Simulation summary

Compound & Space group & Method & Result \\
\hline
Mn2Ga6P & R-3m & DFT-r2SCAN & density 5.52 g/cm³; energy above competing phases 266 meV/atom; cohesive energy 2.97 eV/atom; states at Fermi level 0.16 per eV per atom \\
tetragonal Be$_{12}$Ta$_{3}$C$_{10}$ & No. 123 & DFT-r2SCAN & net magnetic moment 0.00 μB/atom \\
triclinic Mo$_{5}$Fe$_{3}$O$_{12}$ & No. 1 & r2SCAN+U & shear modulus 62 GPa; Young's modulus 169 GPa \\
FeScTaO5 & Pbca & r2SCAN+U & density 5.83 g/cm³; energy above competing phases 15 meV/atom \\